{"compound": "Zr2Cu2P3", "space_group": "P-1", "method": "DFT-LDA", "N(E) within ~0.4 eV of EF [states/eV per atom]": 0.374}
{"compound": "WMo2Ge4Si2", "space_group": "Fmm2", "method": "optB88-vdW", "N(E) within ~0.4 eV of EF [states/eV per atom]": 0.204}
{"compound": "TaNbCo", "space_group": "Fmmm", "system": "Zn substituting for Co, 1 in 12", "method": "BEEF-vdW", "N(E) within ~0.4 eV of EF [states/eV per atom]": 1.025}
{"compound": "CoAlSi", "space_group": "F-43m", "system": "neutral Co-on-Al antisite defect, supercell of 24 atoms", "method": "HISS", "N(E) within ~0.4 eV of EF [states/eV per atom]": 0.339}
{"compound": "Ti4TaRu3Al2", "space_group": "P4mm", "method": "BEEF-vdW", "N(E) within ~0.4 eV of EF [states/eV per atom]": 0.928}
{"compound": "δ-Pd2Al3", "space_group": "P-3m1", "system": "W substituting for Al (6-fold site), 3.7% W", "method": "r2SCAN-L", "N(E) within ~0.4 eV of EF [states/eV per atom]": 0.314}
{"compound": "Sr2Mg2SiGe", "space_group": "P4mm", "system": "neutral Mg-on-Ge antisite defect, supercell of 24 atoms", "method": "r2SCAN+SOC", "N(E) within ~0.4 eV of EF [states/eV per atom]": 0.234}
{"compound": "Sr2Ag3Zn4Sn", "space_group": "P-4m2", "system": "neutral Ag vacancy (4-fold site), supercell of 30 atoms", "method": "HISS", "N(E) within ~0.4 eV of EF [states/eV per atom]": 0.362}
{"compound": "Sc4Ru3Si", "space_group": "P4/mmm", "system": "neutral Ru-on-Si antisite defect, supercell of 32 atoms", "method": "DFT (PBEsol)", "N(E) within ~0.4 eV of EF [states/eV per atom]": 0.594}
{"compound": "Al2In2BN2As3", "space_group": "Pm", "method": "r2SCAN meta-GGA", "N(E) within ~0.4 eV of EF [states/eV per atom]": 0.130}
{"compound": "HfWC", "space_group": "P31m", "system": "neutral W self-interstitial, supercell of 27 atoms", "method": "HSE06 hybrid DFT", "N(E) within ~0.4 eV of EF [states/eV per atom]": 0.338}
{"compound": "Hf2TaIr", "space_group": "P4/mmm", "method": "MS-B86bl", "N(E) within ~0.4 eV of EF [states/eV per atom]": 0.843}